Computed values

At the hybrid DFT (HSE06) level, a nanosheet of Pt1 S1 Se1 (two layers, parallel, Se over S) shows a calculated direct band gap of 1.647 eV.
According to revTPSS, a sheet of ScSbSe2Te (two layers, turned 180°, Te over Se) (remark: doubtful: the gap is so narrow that the bands may be crossed or inverted) has a calculated direct band gap of 0.035 eV.
According to DFT (PBE), a nanosheet of Pb1 Sb2 Te4 has a calculated direct band gap of 1.019 eV.
At the hybrid DFT (HSE06) level, a nanosheet of Al2 S1 Se1 (two layers, parallel, Se over S) shows a calculated direct band gap of 3.311 eV.
According to DFT (r2SCAN), a sheet of PbCl2 has a calculated direct band gap of 4.111 eV.
At the PW91 level, a sheet of WS2 (two layers, parallel, S over S) shows a calculated direct band gap of 1.912 eV.
According to HSE06@PBE, a nanosheet of indium(II) selenide (two layers, turned 180°, Se over a hollow) has a calculated direct band gap of 1.625 eV.
According to HSE06@PBE, a sheet of Cd2AsI has a calculated direct band gap of 1.001 eV.
At the DFT-LDA level, a nanosheet of platinum(IV) selenide (two layers, parallel, Se over Se) shows a calculated direct band gap of 1.001 eV.
At the HSEsol level, a nanosheet of stannic sulfide (two layers, parallel, S over S) shows a calculated direct band gap of 2.540 eV.
At the PBE+D3(BJ) level, a sheet of Zn2PI (two layers, parallel, I over P) shows a calculated direct band gap of 0.745 eV.
According to PBE+D3(BJ), a sheet of InGaS2 (two layers, parallel, S over Ga) has a calculated direct band gap of 1.520 eV.
At the hybrid DFT (HSE06) level, a nanosheet of Mo1 Se1 Te1 (two layers, turned 180°, Se over Te) shows a calculated direct band gap of 1.297 eV.
At the hybrid DFT (HSE06) level, a nanosheet of As1 Br1 Cd2 (two layers, parallel, Cd over Cd) shows a calculated direct band gap of 0.258 eV.
According to HSEsol, a nanosheet of Se1 Te1 Zr1 (two layers, parallel, Te over Se) has a calculated direct band gap of 0.952 eV.
At the r²SCAN+D3(BJ) level, a nanosheet of plumbous iodide (two layers, turned 180°, I over I) shows a calculated direct band gap of 3.039 eV.
According to HSE06@PBE, a sheet of Bi2Te3 (two layers, turned 180°, Te over Bi) has a calculated direct band gap of 0.969 eV.
At the DFT-LDA level, a nanosheet of molybdenum(IV) telluride (two layers, turned 180°, Te over Te) shows a calculated direct band gap of 1.102 eV.
According to PBE+D3(BJ), a nanosheet of Sb1 Sc1 Te3 (two layers, parallel, Te over Sb) (remark: doubtful: the gap is so narrow that the bands may be crossed or inverted) has a calculated direct band gap of 0.098 eV.
At the PBEsol+D3(BJ) level, a nanosheet of gallium monoselenide shows a calculated direct band gap of 2.416 eV.
At the HSE06@PBE level, a sheet of Sb2SeTe2 (two layers, parallel, Te over Te) shows a calculated direct band gap of 0.640 eV.
At the r²SCAN+rVV10 level, a sheet of InGaSe2 (two layers, turned 180°, Se over In) shows a calculated direct band gap of 1.512 eV.